[r2SCAN] SrLaBi3Nb2O11Te(001) (P21, monoclinic): γ_surf = 0.55 J m⁻²
[r2SCAN] ScNiZn(041) (Cmcm, orthorhombic), no spin: γ_surf = 1.65 J m⁻²
[r2SCAN] Zr3W4N12 (P4/nbm), (111) surface: γ_surf = 1.23 J m⁻²
[r2SCAN] zinc gallate(112) (P4122, tetragonal): γ_surf = 1.51 J m⁻²
[r2SCAN] BaSF(210) (P4/nmm, tetragonal) (remark: perhaps lowered by a distortion): γ_surf = 0.01 J m⁻²
[r2SCAN] Ba8Pb2Sn3Sb3O24(110) (Pm-3m, cubic): γ_surf = 0.91 J m⁻²
[r2SCAN] Cd2Nb2O7 (Fd-3m), (211) surface (remark: may be polar): γ_surf = 1.28 J m⁻²
[PBEsol] Sc3B3N (C2/m), (13-2) surface: γ_surf = 2.01 J m⁻²
[r2SCAN+U] K3CuO3(100) (P-1, triclinic): γ_surf = 0.45 J m⁻²
[r2SCAN] Cu3Ga3Al4(110) (Im-3m, cubic): γ_surf = 0.76 J m⁻²
[r2SCAN] SnGe5O12(10-12) (P-31m, trigonal): γ_surf = 1.20 J m⁻²
[r2SCAN] Ta3C2N(10-12) (P63/mmc, hexagonal): γ_surf = 2.61 J m⁻²
[r2SCAN] MgHf3B8 (Pmmm), (102) surface: γ_surf = 2.91 J m⁻²
[r2SCAN+rVV10] KAcS2(10-14) (R-3m, rhombohedral): γ_surf = 0.50 J m⁻²
[r2SCAN+rVV10] SbTe2(10-11) (P-3m1, trigonal) (remark: perhaps lowered by a distortion): γ_surf = 0.25 J m⁻²
[r2SCAN] Pr2Fe2O3Te2(001) (I4/mmm, tetragonal) (remark: may be polar): γ_surf = 1.18 J m⁻²
[r2SCAN] Lu3O4F(11-1) (C2/c, monoclinic) (remark: perhaps lowered by a distortion): γ_surf = 0.92 J m⁻²
[r2SCAN+rVV10] aluminium oxyfluoride(11-23) (R3m, rhombohedral): γ_surf = 0.64 J m⁻²
[r2SCAN+D4] omega-phase zirconium(11-22): γ_surf = 1.88 J m⁻² [expt.: Zr (α (hcp), P63/mmc): mean surface energy = 1.9 J/m²]
[r2SCAN] Zr6RuOs2(110) (I4/mmm, tetragonal): γ_surf = 1.73 J m⁻²
[r2SCAN] copper aluminum telluride(101) (I-42d, tetragonal): γ_surf = 0.43 J m⁻²
[r2SCAN] CoNi2Ga7(211) (I4/mmm, tetragonal), no spin: γ_surf = 1.21 J m⁻²
[r2SCAN] Co7Ni8Ga (P4/mmm), (110) surface: γ_surf = 2.41 J m⁻²
[PBEsol] Ba4Sn3SbO12(211) (Im-3m, cubic): γ_surf = 1.06 J m⁻²